formula & symmetry & case & method & remark & theoretical band gap E_g [eV] \\
\hline
Ni2AlO4 & #141 & - & GGA-PBE & not the ground state & 0.00 \\
HgGaSSe & - & sheet, +1% in-plane biaxial strain & GGA-PBE & - & 0.00 \\
LuYO3 & #156 & - & HSE06@PBE & - & 6.17 \\
SbNbC2 & - & sheet, +1.2% uniaxial strain in its plane, at right angles to a shortest lattice vector & HSE06@PBE & - & 1.33 \\